DFT results

Calculations on LaTiAlGe2 (lanthanum titanium aluminum germanide) [I-4m2, #119] with r²SCAN yield an E_f of -0.7 eV/atom.